DFT results

We ran GGA-PBEsol on ordered Ga₀.₅Al₀.₅P in P2/m, #10 and found that its V/N is 20.6 Å³/atom.